Calculated properties

Task: estimate the SevenNet-0 (machine-learned potential) result for Al_Si in ZrCoSi (Pnma, No. 62) (1/8 substitution).
Answer: substitution energy 1.12 eV

Q: What does PET-OMAD-S (machine-learned potential) give for Au_Pd⁰ in Pd₂Au (I4/mmm, No. 139) (supercell of 27 atoms, under palladium-rich conditions)?
A: The formation energy is -0.01 eV.